Simulation summary

r²SCAN+U and HSE06 predicts that Mg₂FeTeO₆ [P1, No. 1] has a highest polar longitudinal optical phonon frequency of 752 cm-1.

r2SCAN predicts that lanthanum(III) oxide [R3̄c, No. 167] has a highest polar longitudinal optical phonon frequency of 546 cm-1.

r²SCAN and r²SCAN+rVV10 predicts that Ba₂MgSbAs [Cmc2₁, No. 36] has a highest polar longitudinal optical phonon frequency of 269 cm-1.

r2SCAN predicts that AgPS [Pnma, No. 62] has a highest polar longitudinal optical phonon frequency of 527 cm-1.

r²SCAN and r²SCAN+rVV10 gives Ag3NbTe4 [P-43m] a highest polar longitudinal optical phonon frequency of 236 cm-1.

r²SCAN and r²SCAN+rVV10 gives vanadia [C2/m, No. 12] a highest polar longitudinal optical phonon frequency of 1103 cm-1.

r2SCAN predicts that CsPbPO₄ [Pnma, No. 62] has a highest polar longitudinal optical phonon frequency of 1087 cm-1.

r²SCAN and HSE06 predicts that Ba₅Gd₈Zn₄O₂₁ [I4/m, No. 87] has a highest polar longitudinal optical phonon frequency of 588 cm-1.

r2SCAN predicts that YMgGaS4 [Imma] has a highest polar longitudinal optical phonon frequency of 394 cm-1.

r2SCAN predicts that beryllium diphosphide [C2/c, No. 15] has a highest polar longitudinal optical phonon frequency of 663 cm-1.

r2SCAN gives KLuS2 [R-3m] a highest polar longitudinal optical phonon frequency of 303 cm-1.

r²SCAN+U and HSE06 gives Sr₂FeAuO₆ [C2/m, No. 12] a highest polar longitudinal optical phonon frequency of 694 cm-1.